Simulation summary

compound  system  method  remark  share of O in the conduction band edge
perovskite (SrHfO₃)_8 cell with N occupying 1 and F occupying 1 of the O positions  most stable configuration found, fully relaxed cell, P1 symmetry  r2SCAN+rVV10  not checked against measurements  0.06
anatase TiO2 with 1 V for Ti and 1 N for O in 8 formula units  lowest arrangement found, stress-free, space group Cm  r2SCAN+rVV10  not checked against measurements  0.05